r²SCAN gives Ge2Sc2Se5 (space group #164) a computed smallest valence-to-conduction band gap at the same k-point of 0.997 eV.